DFT results

| crystal | space group | functional | heat of formation [eV/atom] |
|---|---|---|---|
| ScZr2Rh2 | I4/mmm | DFT (r2SCAN) | -0.78 |
| KAlSe2 | I4/mcm | hybrid DFT (HSE06) | -1.26 |